r2SCAN+rVV10 run on Si(100)-(2×1), with one H on each dimer atom, reaction Si(nPr)(OMe)3 → Si(nPr)(OMe)2* + OMe* (opening one of the surface's Si-Si bonds; Si(nPr)(OMe)3 = trimethoxy(propyl)silane), 1.18 nm² cell finished: Si-Si separation at the saddle point (bond formed in the reaction) = 2.85 Å, d_TS(O–Si) of the bond formed in the reaction = 1.79 Å, d_TS(Si–O) of the bond cleaved in the reaction = 1.79 Å, Si-Si separation in the transition state, bond broken in the reaction = 3.39 Å, lower bound on the imaginary frequency of the transition state = 35 cm⁻¹
r2SCAN+rVV10 run on hydrogen-covered Si(001)-(2×1) surface, apart from the reaction site, with one carbon atom directly underneath that site, reaction SiH2Cl2(g) → SiH2Cl* + Cl* (dissociative adsorption) at the two atoms of one dimer (bare Si and bare Si), A = 2.36 nm² per surface cell finished: d(Si–Si) at the TS (bond formed) = 3.02 Å, d(Cl–Si) at the TS (bond formed) = 2.39 Å, TS bond length of the Si–Cl bond that is cleaved = 2.17 Å, lower bound on the imaginary frequency of the transition state = 57 cm⁻¹
r2SCAN+rVV10 run on otherwise H-covered Si0.5Ge0.5(001)-2×1, reaction SiH2Cl2(g) → SiH2Cl* + Cl* (dissociative adsorption) at the two atoms of one dimer (bare Si and bare Si), 2.46 nm² cell (remark: one random arrangement of the alloy) finished: d(Si–Si) at the TS (bond formed) = 3.05 Å, d(Cl–Si) at the TS (bond formed) = 2.41 Å, TS bond length of the Si–Cl bond that is cleaved = 2.16 Å, lower bound on the imaginary frequency of the transition state = 55 cm⁻¹
r2SCAN+rVV10 run on clean Si(001)-2×1 with a single As atom immediately beneath the site, reaction SiH4(g) → SiH3* + H* (dissociative adsorption) at the two atoms of one dimer (bare Si and bare Si), A = 2.36 nm² per surface cell finished: d(Si–Si) at the TS (bond formed) = 2.77 Å, d(H–Si) at the TS (bond formed) = 1.60 Å, TS bond length of the Si–H bond that is cleaved = 1.74 Å, lower bound on the imaginary frequency of the transition state = 204 cm⁻¹
r2SCAN+rVV10 run on H-covered Si0.75Ge0.25(001)-2×1, strained to the lattice of Si (−1.0%), reaction Si3H8(g) + H* → SiH3* + Si2H6(g) (exchange with a surface group; the molecule's Si atom gives one of its own H atoms to the leaving group, and takes the surface's) at a surface Si atom, 2.36 nm² cell (remark: one random arrangement of the alloy) finished: d(Si–Si) at the TS (bond formed) = 3.44 Å, TS bond distance Si-H, shorter of the two bonds formed in the reaction = 1.57 Å, TS bond distance Si-H, longer of the two bonds formed in the reaction = 2.05 Å, transition-state interatomic distance of the Si–Si bond broken in the reaction = 3.05 Å, TS bond length of the shorter of the two Si–H bonds that are cleaved = 1.53 Å, transition-state interatomic distance of the Si–H bond broken in the reaction, larger of two values = 1.73 Å
r2SCAN+rVV10 run on clean Si(001)-2×1, with one Ga atom just under the site, reaction Si2H6(g) → Si2H5* + H* (dissociative adsorption) at the two atoms of one dimer (bare Si and bare Si), 2.36 nm² cell finished: d(Si–Si) at the TS (bond formed) = 2.90 Å, d(H–Si) at the TS (bond formed) = 1.61 Å, TS bond length of the Si–H bond that is cleaved = 1.69 Å, lower bound on the imaginary frequency of the transition state = 134 cm⁻¹
r2SCAN+rVV10 run on clean Si(001)-2×1 with a single Sb atom immediately beneath the site, reaction SiH3CH3(g) → SiH2CH3* + H* (dissociative adsorption) at the two atoms of one dimer (bare Si and bare Si), A = 2.36 nm² per surface cell finished: d(Si–Si) at the TS (bond formed) = 2.75 Å, d(H–Si) at the TS (bond formed) = 1.58 Å, TS bond length of the Si–H bond that is cleaved = 1.79 Å, lower bound on the imaginary frequency of the transition state = 175 cm⁻¹
r2SCAN+rVV10 run on clean Si0.25Ge0.75(001)-2×1, reaction SiH2Cl2(g) → SiHCl2* + H* (dissociative adsorption) at the two atoms of one dimer (bare Si and bare Si), 2.51 nm² cell (remark: one random arrangement of the alloy) finished: d(Si–Si) at the TS (bond formed) = 2.87 Å, d(H–Si) at the TS (bond formed) = 1.67 Å, TS bond length of the Si–H bond that is cleaved = 1.61 Å, lower bound on the imaginary frequency of the transition state = 87 cm⁻¹